Simulation summary

Formula & Space group & System & Theory & Remark & Result \\
\hline
ordered Cs$_{0.5}$Rb$_{1.5}$CuAs & No. 6 & neutral Rb vacancy (next to 4 As, 2 Cs, 4 Cu and 5 Rb), 32-atom cell & PBEsol & doubtful: the moment doesn't fit the electron count, so bands are partly filled on this k-mesh & total magnetic moment per cell 0.884 μ_B; largest atomic spin magnetic moment 0.048 μ_B \\
SrCrF$_{4}$ & No. 140 & F-site Cl, 1 in 16 & DD-r2SCANH & - & computed largest E$_{g}$ near the Fermi energy 6.660 eV; computed gap between the highest occupied and lowest unoccupied levels 6.660 eV; total magnetic moment per cell 16 μ_B; largest atomic spin magnetic moment 3.367 μ_B \\
RuB(110) & No. 109 & 5.0 Å film & PET-MAD-S 1.6 (machine-learned potential) & - & surface energy γ 3.52 J/m2 \\
hexagonal WC & P-6m2 & - & MS2 & - & electronic density of states near the Fermi level (within about 0.4 eV) 0.154 states/eV per atom \\
HfPtS2Se2 & P-3m1 & neutral Hf-on-Pt antisite, 24-atom cell & GW (G0W0 from HSE06) & - & computed largest E$_{g}$ near the Fermi energy 1.167 eV; computed gap between the highest occupied and lowest unoccupied levels 1.167 eV \\
La$_{3}$ScSn$_{12}$ & No. 123 & neutral Sn vacancy (site 3 of 5), 32-atom cell & r2SCAN+SOC & - & electronic density of states near the Fermi level (within about 0.4 eV) 0.521 states/eV per atom \\
Ge$_{2}$SbTe$_{4}$(110) & No. 12 & 7.8 Å film & LDA & doubtful: it includes the strain energy of another functional's geometry & surface energy γ 0.44 J/m2 \\
MgRuIrGe(110) & No. 216 & 8.5 Å film & MS1 & - & electronic density of states near the Fermi level (within about 0.2 eV) 0.656 states/eV per atom \\
CaLaZn(100) & No. 107 & 5.4 Å film & PBEsol & - & electronic density of states near the Fermi level (within about 0.2 eV) 0.932 states/eV per atom \\
LiHAlPO5 & P-1 & neutral Al vacancy (site 1 of 2), 36-atom cell & r2SCAN & - & computed largest E$_{g}$ near the Fermi energy 6.169 eV; computed gap between the highest occupied and lowest unoccupied levels 0.187 eV \\
MoVS$_{3}$Se & No. 8 & free-standing 2D crystal, 2 layers & r2SCAN+D3(BJ) & - & cleavage energy E$_{cl}$ 0.51 J/m2 \\
Co$_{7}$Al & No. 225 & Co-site Rh (next to 12 Co), 1 in 28 & HSE06 & - & electronic density of states near the Fermi level (within about 0.4 eV) 0.329 states/eV per atom; electron spin polarization in an energy window around E$_{F}$ -21.38 %; total magnetic moment per cell 44.12 μ_B; largest atomic spin magnetic moment 1.767 μ_B \\